First-principles data

Task: estimate the ωB97M-V//ωB97X-D3(BJ) result for the gas-phase dissociation GeMe3(NHtBu)⁺ → GeMe3⁺ + NHtBu (remark: not checked against measurements).
Answer: dissociation energy D_0 2.23 eV

Q: What does ωB97M-V//ωB97X-D3(BJ) give for the gas-phase dissociation YCl2I⁺ → YClI + Cl⁺ (remark: not checked against measurements)?
A: The dissociation energy D_0 is 8.88 eV.

Task: estimate the ωB97M-V//ωB97X-D3(BJ) result for the gas-phase dissociation RuMeF3⁺ (rearranged) → RuMeF2⁺ + F (remark: not checked against measurements; a ground state's spin is unsure; spin-contaminated; lacks the spin-orbit correction).
Answer: dissociation energy D_0 3.27 eV

Q: What does ωB97M-V//ωB97X-D3(BJ) give for the gas-phase dissociation BCl2(NMe3)⁻ (in loosely held pieces) → BCl2⁻ + NMe3 (remark: not checked against measurements)?
A: The dissociation energy D_0 is 0.22 eV.

Task: estimate the ωB97M-V//ωB97X-D3(BJ) result for the gas-phase dissociation SiMe2(NH2)2⁺ → SiMe2(NH2) + NH2⁺ (remark: not checked against measurements).
Answer: dissociation energy D_0 7.38 eV

Q: What does ωB97M-V//ωB97X-D3(BJ) give for the gas-phase dissociation SiMe2(NC4H8)⁺ → SiMe2⁺ + NC4H8 (ligand: pyrrolidino) (remark: not checked against measurements)?
A: The dissociation energy D_0 is 5.32 eV.

Q: What does ωB97M-V//ωB97X-D3(BJ) give for the gas-phase dissociation Sn(NMe2)2⁺ → Sn(NMe2)⁺ + NMe2 (remark: not checked against measurements)?
A: The dissociation energy D_0 is 1.72 eV.

Q: What does ωB97M-V//ωB97X-D3(BJ) give for the gas-phase dissociation acac⁺ (rearranged) → CH3C(O)CHCO⁺ + CH3 (parent molecule: the neutral radical of the acetylacetonato ligand) (remark: not checked against measurements)?
A: The dissociation energy D_0 is 2.42 eV.